Formula & Symmetry & System & Functional & Remark & Result \\
\hline
Ga2SiS & I-42d, tetragonal & substitutional nitrogen impurity at the sulfur site, under the most favorable growth conditions for the defect & r2SCAN with HSE06 band edges & - & formation energy ΔE_f with the Fermi level at the center of the bandgap 2.10 eV \\
Zr8CN2(100) & C2/m, monoclinic & terminated by Zr over Zr3N & r2SCAN & - & Δz of surface Zr (positive away from the slab center) -0.06 Å \\
CuNbO3 & P21/c, monoclinic & Cu–Nb antisite pair, charge: 0 & r2SCAN & ends as another defect, in which an exchanged atom lies far from the site that it was given & close anti-site pair energy 0.93 eV \\
YPd2Ge2 & I4/mmm, tetragonal & dilute Ti impurity & r2SCAN & it replaces Pd & dissolution enthalpy under solute-saturated conditions 0.58 eV; volume change of the host lattice 2.9 Å³ per solute atom \\
rutile SnO2 & P42/mnm & Na on Sn's site & r2SCAN with HSE06 band edges & further charges may be stable & unpaired-spin count for q = 0 1; unpaired-spin count for q = -1 2; unpaired-spin count for q = -2 1; unpaired-spin count for q = -3 0.00 \\
Sc4O5(110) & I4/m, tetragonal & terminated by a half-occupied layer of O over Sc and O & r2SCAN & - & surface energy γ 1.44 J/m2 \\
CuNb2Te4 & P3m1 & - & r2SCAN+rVV10 & - & net magnetisation M of the isolated layer 0.58 μB per formula unit; overall nucleus-to-nucleus thickness of the 2D sheet 10.89 Å; strain ε of the layer when freed from the bulk 0.0 %; bulk interlayer spacing 14.21 Å; closest interlayer contact distance 3.99 Å \\
Sr3Ga2O6 & I4/mmm, tetragonal & substitutional samarium impurity at the strontium site, 2a site, fractional coordinates 0, 0, 0, growth limit where the defect forms most readily & r2SCAN with HSE06 band edges & - & formation energy (charge +1, Fermi level at VBM) -2.69 eV; formation energy (charge 0, Fermi level at VBM) 0.14 eV \\
Bi6MnSe10(0001) & R-3m, rhombohedral & terminated by Se over Bi, Se, Bi, Se, Se, Bi and Se & r2SCAN+rVV10 & - & cleavage energy 19.2 meV/Å²; direction-averaged surface stress (tensile positive) 0.2 N/m \\
CsCN7 & P212121 & (110) surface, ending in N over N (out of CsN), 2 N (out of CN4), 2 N (out of 3 N), C, CsN, N (out of 3 N), CN2 (out of CN4), Cs (out of CsN), N and N, from the bulk band edges & HSE06 & - & valence band maximum below the vacuum level 6.54 eV \\
La2ZnPdO6 & P21/c, monoclinic & substitutional zirconium impurity at the lanthanum site & HSE06 & further charges may be stable & (+/0) charge transition level above the VBM 2.16 eV; (+/0) charge transition level below the CBM 0.78 eV \\
GeAsSe & Pnna & P on Se's site & HSE06 & - & ZPL (h⁺ capture at q = -1) 1.17 eV; d_FC (hole capture, initial charge state -1) 0.19 eV; mean phonon energy E_ph for capture of a hole by the -1 charge state 29 meV; lower bound on the Huang–Rhys factor S for hole capture in charge state -1 6.7; classical activation energy for non-radiative capture of a hole by the defect with charge -1 1.26 eV; photoluminescence peak energy for radiative recombination of a valence-band hole with the defect in charge state -1 0.98 eV \\
rutile GeO2 & - & substitutional antimony impurity at the germanium site & HSE06 & - & total magnetisation (charge state +1) 0 μB \\
LaFeSi2 & Cmcm & neutral Fe vacancy, Fe-rich & r2SCAN & - & unrelaxed defect formation energy 1.27 eV; change in total magnetic moment 2.3 μB \\
LaCuS2(001) & P21/c, monoclinic & terminated by a half-occupied layer of S over Cu, from the bulk band edges & HSE06 & - & electron affinity (EA) 3.32 eV \\
Ag2Mo2O7 & P-1, triclinic & substitutional chlorine impurity at the oxygen site, Wyckoff position 2i (0.17, 0.05, 0.67) & r2SCAN with HSE06 band edges & - & (+/0) charge transition level above the VBM 2.19 eV; (+/0) charge transition level below the CBM 0.89 eV \\